Within r2SCAN+rVV10, a free-standing (100) film of 8 cation layers cut from tetragonal (P42/nmc) ZrO2 (indexed on a 3.6 × 3.6 × 5.2 Å cell, with 2 H2O taken up on each face per 37 Å² cell) (remark: not checked against measurements) is found to have a mean interplanar spacing of cation planes 1 and 2 over both film surfaces, indexed from each surface inwards of 1.502 Å, a mean interplanar spacing of cation planes 2 and 3 over both film surfaces, indexed from each surface inwards of 2.012 Å, a mean interplanar spacing of cation planes 3 and 4 over both film surfaces, indexed from each surface inwards of 1.680 Å and a mean interplanar spacing of cation planes 4 and 5 over both film surfaces, indexed from each surface inwards of 1.905 Å.